We ran PBE0 on zinc-blende InN ((001) biaxial strain, ε = -2.4%) and found that its computed direct band gap is 1.031 eV. When unstrained InN (zincblende, F-43m) is measured, the band gap is 0.61 eV (direct).